DFT results

Within DFT-PBE, a (10-10) film of gallium mononitride (about 11 Å thick, with Al for the outermost Ga) is found to have a mean nearest-neighbour distance of 1.891 Å, a separation of the outermost nuclei along the surface normal of 9.120 Å and a distance from a substituted site to the nearest host atom in the film of 1.783 Å.
the FeB-type NiY (001) surface (Pnma, #62) (8.1 Å film) was studied in DFT-PBEsol, where its mean nearest-neighbour distance equals 2.571 Å, its distance between the top and bottom atomic planes of the slab equals 6.817 Å and its smallest interatomic separation equals 2.398 Å.
The (010) surface of Nb2AsP (Imm2) (3.4 Å film) was studied in DFT-PBE, where its mean nearest-neighbour distance equals 2.450 Å, its distance between the top and bottom atomic planes of the slab equals 4.824 Å and its smallest interatomic separation equals 2.412 Å.
Within DFT (LDA), the As3Ga2In (100) surface (Imm2, #44) (4.1 Å film) is found to have a mean nearest-neighbour distance of 2.420 Å, a distance between the top and bottom atomic planes of the slab of 2.566 Å and a smallest interatomic separation of 2.386 Å.
Within DFT-PBE, the titanium disulphide (110) surface (Pca21, #29) (12.7 Å film) is found to have a mean nearest-neighbour distance of 2.358 Å, a distance between the top and bottom atomic planes of the slab of 11.20 Å and a smallest interatomic separation of 2.193 Å.
the w-boron nitride (11-20) surface (11.5 Å film) was studied in DFT-PBE, where its mean nearest-neighbour distance equals 1.523 Å, its distance between the top and bottom atomic planes of the slab equals 10.14 Å and its smallest interatomic separation equals 1.417 Å.
Within DFT-PBE, the CdSSe2Zn2 (010) surface (Cm, #8) (4.1 Å film) is found to have a mean nearest-neighbour distance of 2.362 Å, a distance between the top and bottom atomic planes of the slab of 2.583 Å and a smallest interatomic separation of 2.265 Å.
Within DFT-PBE, the (10-10) surface of Mo2N (P63/mmc) (9.9 Å film) is found to have a mean nearest-neighbour distance of 2.134 Å, a distance between the top and bottom atomic planes of the slab of 7.980 Å and a smallest interatomic separation of 2.081 Å.